Computed values

Compound  System  Method  Remark  Energy change on moving the solute from a substitutional site in bulk Cu to the segregation site [eV]
P solute at the fcc Cu Σ5 (001) twist grain boundary  substituting on the most open Cu site, one solute atom per 0.64 nm²  r²SCAN  this method missed its lab check  0.06